Computed values

At the binary-encounter-Bethe (BEB) theory on Hartree-Fock orbitals with an ωB97M-V threshold level, gaseous RhCp(chd) (name: (1,3-cyclohexadiene)(cyclopentadienyl)rhodium) (remark: not checked against measurements; Hartree-Fock's electronic state may differ from DFT's) shows a total electron ionization cross section at 8 eV of 0.211 Å², a total electron ionization cross section at 10 eV of 1.07 Å², a total electron ionization cross section at 12 eV of 2.45 Å², a total electron ionization cross section at 15 eV of 5.37 Å², a total electron ionization cross section at 20 eV of 11.5 Å² and a total electron ionization cross section at 30 eV of 20.6 Å².

According to CCSD(T)//ωB97X-D3(BJ), the gas-phase dissociation MoSCl2 → MoCl2 + S (remark: not checked against measurements; some of this molecule's thresholds have a large triples correction) has a ΔE_diss(0 K) of 4.68 eV.

According to detailed balance with unit sticking on RPBE//rev-vdW-DF2, AlH(N(CH3)2)2* on Al/Ni-terminated NiAl(110) (remark: the same calculation in rev-vdW-DF2 missed its lab check on binding energies) has a log10 k_des(200 °C) in s⁻¹ of 7.9, a log10 k_des(300 °C) in s⁻¹ of 9.9 and a log10 k_des(400 °C) in s⁻¹ of 11.3.

At the r2SCAN meta-GGA level, an As_i center in ordered Hf0.5Zr0.5O2 (space group P-1) (an ordered alloy) shows a distance between As and its nearest neighbor O in the +5 charge state of 1.76 Å, a distance between As and its nearest neighbor O in the +3 charge state of 1.75 Å, a distance between As and its nearest neighbor O in the -1 charge state of 1.92 Å and a distance between As and its nearest neighbor Zr in the -3 charge state of 2.48 Å.